First-principles data

According to r²SCAN, Ge4 Nb1 Ta3 Y2 (C222) has an average distance between Nb and its 8 nearest neighbours of 2.762 Å. At the r²SCAN level, Nb3 Ru3 V2 (Amm2) shows an average distance between Nb and its 8 nearest neighbours of 2.700 Å. At the GGA-PBEsol level, TaNbCr2Mo8 (C2/m) shows an average distance between Nb and its 8 nearest neighbours of 2.690 Å and an average distance between Ta and its 8 nearest neighbours of 2.696 Å.